| Crystal | Space group | Functional | Result | experiment |
|---|---|---|---|---|
| CaMgAg | P-62m | r²SCAN | V/N 24.9 A^3/atom | - |
| Ir2FeGa | Fm-3m | r²SCAN | electronic density of states N(EF) with SO coupling 0.52 per eV per atom | - |
| Zr3Pt4 | R-3 | r²SCAN | mean Zr Bader volume 12.7 Å^3; mean Pt Bader volume 22.3 Å^3 | - |
| CoHF3 | P2_1/c | r2SCAN+U+rVV10 | heat of formation -2.04 eV per atom | - |
| Cu3Au2Zn8 | Cmmm | r²SCAN | interband contribution to ε2 at 3 eV 8.0; interband contribution to ε2 at 5 eV 3.7 | - |
| Ba5In3Ga2Sn | P-6m2 | r²SCAN | plasma energy 1.91 eV; RMS Fermi velocity 4.10 ×10⁵ m/s; resistivity–mean free path product (ρλ) 59.3 ×10⁻¹⁶ Ω m²; plasma frequency along the direction where it is lowest 1.28 eV; ωp,max 2.16 eV; ρλ along the most favorable axis 49.1 ×10⁻¹⁶ Ω m² | - |
| LiFeInF6 | P4_2nm | r2SCAN+U | avg. Bader charge (Li) 0.93 e; avg. Bader charge (Fe) 1.61 e; avg. Bader charge (In) 2.20 e; avg. Bader charge (F) -0.79 e | - |
| Sc8IrPd2 | C2/m | r²SCAN | plasma energy 1.70 eV; RMS Fermi velocity 1.64 ×10⁵ m/s; resistivity–mean free path product (ρλ) 31.0 ×10⁻¹⁶ Ω m²; plasma frequency along the direction where it is lowest 1.31 eV; ωp,max 2.02 eV; ρλ along the most favorable axis 23.2 ×10⁻¹⁶ Ω m² | - |
| manganese(II) metaphosphate | C2/c | r2SCAN+U shifted to the HSE06 gap | n (λ = 589 nm, E at 4° to c) 1.62; RI at 589 nm (along b) 1.65; 589 nm index of refraction with vibration direction approximately normal to (100) 1.66 | MnP2O6 (amorphous): refractive index 1.577 (at 546.06 nm, melt-quenched glass) |
| Y3Rh8Bi | R3m | r²SCAN | bismuth electric field gradient (Vzz) -2.26 ×10²¹ V/m²; EFG asymmetry parameter η at the Bi site 0.00; absolute value of eQV_zz/h at the bismuth nucleus 23.1 MHz; highest-frequency Bi NQR line 3.84 MHz | - |
| KSn2I8 | C2/m | r2SCAN+rVV10 | electronic density of states N(EF) with SO coupling 0.42 per eV per atom | - |
| Co3Rh4 | I4/mmm | r²SCAN | absorption cross section per unit volume of a small sphere in water from 400 to 700 nm 11 μm²/μm³; absorption cross section per unit volume of a small sphere in water from 700 to 1350 nm 2.8 μm²/μm³ | - |